Calculated properties

When SrCdHf2O6 [Pmn21] is calculated with hybrid DFT (HSE06), the computed smallest direct gap is 4.69 eV.
We ran optB86b-vdW on BPN2F2 [Pc] and found that its computed smallest direct gap is 5.68 eV.
We ran r2SCANh on chalcopyrite MgGeP2 and found that its computed smallest direct gap is 2.19 eV, its volumetric mass density is 3.01 g cm⁻³ and its E_hull (compound itself excluded from the hull) is 3 meV atom⁻¹. Experimentally, MgGeP2 (sphalerite, F-43m) has a band gap of 2.0 eV and a density of 2.92 g/cm³ (298 K, X-ray).
We ran hybrid DFT (HSE06) on Ag3NbS4 [I-42m] and found that its computed smallest direct gap is 2.53 eV.
When Y2MgS4 [Cmc21] is calculated with hybrid DFT (HSE06), the computed smallest direct gap is 2.69 eV.
We ran hybrid DFT (HSE06) on HoAgSe2 [P212121] (remark: 4f levels left out) and found that its computed smallest direct gap is 1.99 eV.
When Li7ONTe [Ima2] is calculated with hybrid DFT (HSE06), the computed smallest direct gap is 3.74 eV and the computed band gap in the presence of spin-orbit coupling is 3.51 eV.
When gamma-SnF2 is calculated with hybrid DFT (HSE06), the computed smallest direct gap is 4.87 eV.
We ran hybrid DFT (HSE06) on Y2(PO4)F3 [P21/m] and found that its computed smallest direct gap is 7.66 eV.
When Ra2AcBiO6 [I4/m] is calculated with hybrid DFT (HSE06), the computed smallest direct gap is 3.83 eV.
We ran hybrid DFT (HSE06) on BaZn2Sb2 [Pnma] and found that its computed smallest direct gap is 0.23 eV.
When Pb2OF2 [P42/nmc] is calculated with hybrid DFT (HSE06), the computed smallest direct gap is 4.09 eV.